Calculated properties

Calculations on Ti₂Ni₂Cu₂InGa [P4̄m2] with r2SCAN yield a partial DOS of Ti 3d states at E_F per eV and Ti atom of 0.93, a partial DOS of Ni 3d states at E_F per eV and Ni atom of 0.40, a partial DOS of Cu 3d states at E_F per eV and Cu atom of 0.15, a partial DOS of In 5s states at E_F per eV and In atom of 0.011, a partial DOS of In 5p states at E_F per eV and In atom of 0.17 and a partial DOS of Ga 4s states at E_F per eV and Ga atom of 0.012. Calculations on FeCo₂GaN [P4/mmm] with r2SCAN yield a partial DOS of Fe 3d states at E_F per eV and Fe atom of 0.40, a partial DOS of Co 3d states at E_F per eV and Co atom of 0.58, a partial DOS of Ga 4s states at E_F per eV and Ga atom of 0.037, a partial DOS of Ga 4p states at E_F per eV and Ga atom of 0.096 and a partial DOS of N 2p states at E_F per eV and N atom of 0.15.